DFT results

compound; functional; height h of Nb above the top atoms of the bare surface [Å]; off-center displacement of Nb [Å]; d_min(Nb–Ta) [Å]; Nb Bader charge [e]; greatest distance moved by a host atom [Å]
Nb-doped Ta(110) (one substitutional dopant, site 4.6 Å below the surface); rev-vdW-DF2; -4.58; 0.01; 2.85; 0.08; 0.02